DFT results

Compound	Space group	Method	r2SCAN electronic dielectric constant
NaScS₂	R-3m	DFT (r2SCAN)	5.50
Sr₂BiTaO₆	Cmc2₁	DFT (r2SCAN)	3.54